Calculated properties

Formula	Space group	System	measured	Theory	Remark	Result
CoNiGeSi	Pmn21	(010) facet, 16.0 Å thin film	-	AM05	-	work function 4.48 eV
InGa2P2As	Cm	-	-	PBEsol	-	lowest optical phonon at the zone centre (negative if imaginary) 70.05 cm⁻¹
CdI2-type PtSe2	-	-	-	PBE	doubtful: it includes the strain energy of another functional's geometry	formation energy -0.35 eV/atom
Hf2Ti2CN3	R3m	-	-	LDA	-	density of states within about 0.4 eV of the Fermi level 0.337 states/eV per atom
tungsten molybdenum telluride WMoTe4	Pmmn	-	-	optB88-vdW	-	formation energy -0.13 eV/atom
rock-salt ZrN	Fm-3m	(110) surface, 11.4 Å film	ZrN (Fm-3m): work function = 3.9 eV	rev-vdW-DF2	-	work function 3.12 eV
Ga2TeSe	P63mc	two-dimensional structure, 3 layers thick	-	HSE06@PBE	doubtful	electron affinity 4.47 eV
beta-GeTe	-	-	a = 6 Å (cubic rock-salt)	PBEsol	-	lattice constant a 5.904 Å
molybdenum indium selenide Mo3InSe3	P63/m	(10-10) facet, 15.2 Å thin film	-	TPSS	doubtful	work function 3.90 eV
intermetallic Ti2CoCu	P21/m	-	-	EAM (force field)	-	shear modulus (Hill average) 33.07 GPa; Young's modulus (Hill average) 90.72 GPa
InAl2N2P	P3m1	neutral N vacancy (next to 3 Al and 1 In), 24-atom supercell, elemental reference states	-	LAK	doubtful: it includes the strain energy of another functional's geometry	formation energy 3.46 eV
normal spinel Mg2TiO4	-	substitutional Cl impurity at the O site, 12.5% Cl doping	-	vdW-DF2	-	net spin moment of the cell 1 μB; largest spin moment on one atom 0.546 μB
Ti2ZrSSe5	P3m1	-	-	PBE	-	density of states within about 0.4 eV of the Fermi level 0.267 states/eV per atom
potassium bismuth oxide KBiO3	R-3	-	-	PBEsol	doubtful	hole mass (harmonic mean over directions) 4.352 m_e
beryllium mercury zinc telluride BeHgZn2Te4	Pm	neutral Be vacancy, 32-atom supercell, elemental reference states	-	PET-OMat-S (machine-learned potential)	-	formation energy 1.27 eV
magnesium lead sulfide MgPb7S8	P2/m	-	-	rev-vdW-DF2	-	formation energy -0.77 eV/atom
SrCaCu2O4	I4/mmm	neutral Cu-on-Sr antisite, 32-atom cell	-	PBE	-	mean outward shift of the defect site's first shell of neighbours -0.076 Å; largest shift of a host atom 0.181 Å
GeSb2SeTe3	R3m	-	-	HSEsol	doubtful: the step to a band edge, which was taken from another method's bands, may not hold here	theoretical band gap 0.23 eV
Cd4Te3S	P-43m	-	-	PBE	-	volume 33.5 Å³/atom
zinc antimonide ZnSb2	Pa-3	(001) facet, 9.8 Å thin film	-	LDA	-	mean distance to the nearest neighbour 2.645 Å; distance between the film's outermost nuclei 7.664 Å; shortest distance between two atoms 2.613 Å
intermetallic LiPd	-	(11-20)-oriented film, approx. thickness 10 Å, Ag instead of the outermost Li	-	PBE	-	work function 4.41 eV
mercury zinc telluride HgZn3Te4	P3m1	neutral Hg-on-Zn antisite (site 1 of 3), 32 atoms per supercell	-	PBE	-	mean outward shift of the defect site's first shell of neighbours 0.138 Å; largest shift of a host atom 0.198 Å
Cd6S4TeSe	Cm	-	-	r2SCAN	-	density of states within about 0.4 eV of the Fermi level 0.074 states/eV per atom
barium strontium tantalum oxide Ba3SrTa2O9	P-3m1	neutral Ta vacancy, 30 atoms per supercell	-	LDA	-	mean outward shift of the defect site's first shell of neighbours -0.022 Å; largest shift of a host atom 0.485 Å